First-principles data

With WC, we obtain for a (001) slab of Ca4Mg (#114) (7.7 Å film) (remark: doubtful: the k-mesh, or the interpolation on it, may be too coarse) an electron work function of 1.7 eV. With r²SCAN+rVV10+SOC, we obtain for a (110) slab of Rh5Cu (#123) (5.7 Å film) an electron work function of 5.0 eV. With DFT-PBEsol, we obtain for a (10-11) slab of CoPt2O6 (#162) (12.0 Å film) (remark: doubtful) an electron work function of 6.4 eV. With BEEF-vdW, we obtain for a (100) slab of SrIrCoB2 (#119) (7.5 Å film) an electron work function of 4.2 eV. Calculations on a 2D sheet of WMo2ReSe8 (#6) (3 layers) with rev-vdW-DF2 yield an electron work function of 4.0 eV. With DFT-r2SCAN, we obtain for the (110) surface of Ti5Rh4Pt (P4/mmm) (8.2 Å film) an electron work function of 4.3 eV. Calculations on a (110) slab of Nb2WCrC2 (#99) (4.4 Å film) with BLYP yield an electron work function of 3.7 eV. With r²SCAN+rVV10, we obtain for a (101) slab of Ga2Sn2Bi (#139) (7.5 Å film) (remark: doubtful) an electron work function of 4.0 eV.